Computed values

a-InGaZnO₄ (low density, 5.53 g/cc), O atom (bonded to 1 In, 1 Ga and 2 Zn; 3.02 Å from the defect) at interstitial H (charge -1; as H on metal; nearest metals Zn at 1.6 Å, Zn at 1.7 Å, Zn at 2.5 Å, Zn at 2.9 Å and Zn at 3.1 Å) | HSE06 on r²SCAN geometries (remark: such values missed their lab check; a learned potential made the glass; usually not the lowest form at this charge; includes a lasting rearrangement of the glass) | ¹⁷O QCC (C_Q): 1.83 MHz